First-principles data

GGA-PBEsol run on K2SrSnCl6 in #146, Na_{K} (site 2 of 2), substitution level 1/6 finished: lattice constant a = 7.514 Å, cell length c = 19.00 Å, average distance from the impurity site to the 6 nearest atoms = 2.891 Å, volume change per atom = -2.140 %
HSE06 hybrid DFT run on cubic ZrV2O7 in #205, Br_{O} (next to 1 V), substitution level 1/28 finished: lattice constant a = 8.941 Å, mean nearest-neighbor distance dNN of the dopant site = 2.373 Å, volume change per atom = 1.754 %
r2SCAN meta-GGA run on PtAu2Cu4 in I4/mmm, Al substituting for Pt, 1 in 4 finished: lattice constant a = 5.374 Å, cell length c = 7.309 Å, average distance from the impurity site to the 12 nearest atoms = 2.626 Å, volume change per atom = -0.700 %
r2SCAN meta-GGA run on ζ′-Au5Sn, Ga_{Au} (next to 9 Au and 3 Sn), substitution level 1/20 (remark: doubtful: the k-mesh, or the interpolation on it, may be too coarse) finished: lattice constant a = 5.177 Å, cell length c = 14.26 Å